Calculated properties

CsTlF4 in Pbcm / r²SCAN / atomic volume: 19.8 Å^3/atom
Ti2WRh9 in R3m, neutral Rh vacancy / r²SCAN / change in total cell magnetization due to one vacancy: 0.00 μB
Ca16OsSi7O32 in Cm / r²SCAN / maximum local magnetic moment: 1.37 μB / μ_0M: 0.06 T
CuZnGaSe3 in I-42d / r²SCAN+rVV10 / mass density: 5.53 g cm⁻³ / energy above the lowest-energy combination of other phases: 4 meV per atom / atomisation energy per atom: 3.47 eV per atom
Bi2MgSnO6 in R3, neutral oxygen vacancy (V(O)) / r²SCAN / change in total cell magnetization due to one vacancy: 0.00 μB
Pr3Si2S8Cl in C2/c / r²SCAN (remark: 4f moments left out) / net spin moment: 0.00 μ_B/atom
Ca2MgWO6 in P21/c / r²SCAN / enthalpy of formation: -3.03 eV per atom
Zn4Sn3MoP16O48 in P1 / r²SCAN / atomic volume: 13.9 Å^3/atom